Calculated properties

At the PBE0 level, alpha-AlF₃ in R-3c shows a theoretical lowest direct bandgap of 10.71 eV. Experimentally, AlF3 (R-3c) has a band gap of 11.0 eV (approximate value).

According to TASK, CaS in P6₃/mmc has a theoretical lowest direct bandgap of 4.758 eV. Measurements on CaS (NaCl type, Fm-3m) find a smallest direct gap of 5.34 eV (single crystal, 2 K, direct gap at X point).

At the DFT-HSE06 level, In2NP in P-4m2 shows a theoretical lowest direct bandgap of 0.183 eV.

According to r²SCAN0, Pb₂SnTiO₆ in I4/m has a theoretical lowest direct bandgap of 4.734 eV.